DFT results

- Ga₁₁Re₁₀Si₉ (P2): r²SCAN E_form -0.27 eV/atom
- lead tetrafluoride (PbF₄) (I4/mmm): HSE06 calculated E_g^dir 4.03 eV
- rhombohedral lanthanum oxyfluoride (0001) (R3̄m): r²SCAN+rVV10 valence band maximum below the vacuum level 6.09 eV
- GaSb–AlSb alloy (40% AlSb) doped with Be to 10^19.1 cm⁻³, grown at 700 °C, anion share 1 and a hydrogen partial pressure of 10^−3 bar, with a post-growth anneal at 350 °C: r²SCAN log10 p (cm^-3) 19.10, acceptor level measured from the valence-band edge 0.0177 eV, log₁₀ solid solubility (cm⁻³) 20.50, μ − μ_sat -0.643 eV
- GaKH₂ (Pnma): r²SCAN mass density 2.58 g/cc, decomposition energy ΔE_d (compound minus competing phases) -49 meV atom⁻¹, cohesive energy E_c 2.40 eV/atom
- Cd-doped InP (1×10¹³ cm⁻³) under +0.6% strain: effective-mass theory with HSE06 parameters and dopant level, in ionisation statistics freeze-out temperature 46.3 K
- Pb₂Li₄RbCl₁₃ (P1): HSE06 calculated band gap 2.64 eV
- LaCuBeAs2 (P3m1), (01-11) surface: r²SCAN γ_surf 0.45 J m⁻²
- LaNiZn4 (P-6m2): r²SCAN net spin moment 0.00 Bohr magnetons per atom
- zinc hexafluorostannate (ZnSnF₆) (Pn3̄): r²SCAN E_form -2.68 eV/atom
- Al₄LaBa (P6/mmm), temperature: 300: PET-MAD, anharmonic (SCPH), on a structure that the potential relaxed and DFT didn't lowest static mode wavenumber in the superlattice at 300 K from SCPH using a machine-learned force field 43 cm-1, lowest cell-doubling ω_static (SCPH, 300 K, MLIP) 43 cm-1, anharmonicity metric σ_A (MLFF-based SCPH, T = 300 K) 0.24, vibrational free energy F_vib at T = 300 K (SCPH, ML potential) -25.8 meV atom⁻¹, dynamical stabilization temperature (SCPH, machine-learned potential) 0.0 K
- Ru2VGa (Fm-3m): r²SCAN+rVV10 V/N 13.2 A^3/atom
- Th₂N₂S (P3̄m1): r²SCAN shear modulus G 66 GPa, Young's modulus 169 GPa
- ThCr2Si2-type Co₂LaSi₂ (001): RPBE RPBE activation energy for NH₃ dissociation from the gas phase 0.30 eV, DFT-RPBE NH₃ dissociation barrier relative to the adsorbed molecule 0.76 eV, NH₃ dissociation TS energy (RPBE) 0.30 eV, RPBE E_ads(NH₃, molecular) -0.46 eV, RPBE energy of NH₃ fragments coadsorbed on neighboring sites -0.57 eV
- Hg₂Cs₃F₇ (I4/mmm): HSE06 calculated band gap 3.09 eV
- ScRbS₂ (R3̄m), P on the S site (P_S): the study of a defect (r²SCAN+rVV10, against HSE06's band edges, with one trapped carrier's self-interaction removed) formation energy of the defect with the Fermi level at mid-gap, under growth conditions that favour it 1.28 eV, emission peak energy 1.21 eV, classical capture barrier 0.75 eV